Simulation summary

[DFT-r2SCAN] Rb2Ti6O13 (C2/m): calculated smallest direct band-gap energy E_g,dir = 3.34 eV
[DFT-HSE06] AgI (P63/mmc): calculated smallest direct band-gap energy E_g,dir = 2.16 eV [experimental value: AgI (wurtzite, P63mc): band gap 2.8 eV (300 K)]
[r2SCAN+rVV10] KInTe2 (I4/mcm): calculated smallest direct band-gap energy E_g,dir = 1.54 eV
[DFT-HSE06] Ti3O3N2 (Cmcm): calculated smallest direct band-gap energy E_g,dir = 2.85 eV
[DFT-HSE06] CN (Pnnm): calculated smallest direct band-gap energy E_g,dir = 6.07 eV
[DFT-HSE06] elpasolite K2NaAlF6: calculated smallest direct band-gap energy E_g,dir = 9.65 eV
[DFT-HSE06] BeCO3·H2O (P1): calculated smallest direct band-gap energy E_g,dir = 7.79 eV
[DFT-HSE06] Ba2CaTeO6 (Fm-3m): calculated smallest direct band-gap energy E_g,dir = 5.36 eV, mass per unit volume = 6.03 g/cm^3, energy relative to competing phases = -83 meV/atom [experimental value: density 6.04 g/cm³ (perovskite-type, X-ray density)]
[HSE06+D3] ZrSe2S (P21/m): calculated smallest direct band-gap energy E_g,dir = 1.21 eV, mass per unit volume = 5.46 g/cm^3, energy relative to competing phases = -22 meV/atom
[DFT-HSE06] NaCuSe (P4/nmm): calculated smallest direct band-gap energy E_g,dir = 1.19 eV, mass per unit volume = 4.80 g/cm^3, energy relative to competing phases = 10 meV/atom
[DFT-HSE06] MgInF3 (Pm-3m): calculated smallest direct band-gap energy E_g,dir = 4.07 eV
[DFT-r2SCAN] α-ZnP2O6: calculated smallest direct band-gap energy E_g,dir = 5.77 eV